At the PBEsol level, InAg3O2 (space group Cmme) shows a formation energy per atom of -0.16 eV atom⁻¹.